Calculated properties

TaNbVWTe8 (Cm), +1.5% biaxial strain in the (100) plane | r2SCAN meta-GGA | calculated electronic band gap: 0.0 eV
Sm₂YMn₄Sn₄ (Immm) | HSE06 hybrid DFT | calculated electronic band gap: 0.0 eV
Sn₂GePb (P6̄m2), (101̄0) biaxial strain, ε = +1.6% | TPSS | calculated electronic band gap: 0.0 eV
Ba₂ZnF₆ (I4/mmm), (110) biaxial strain, ε_∥ = -3%, ε_⊥ = 0 | DD-RSH-CAM | calculated electronic band gap: 11.0 eV